{"formula": "Nb₄Te₄I₃Cl₉", "sg": "No. 1", "xc": "hybrid DFT (HSE06)", "computed bandgap energy [eV]": 1.67}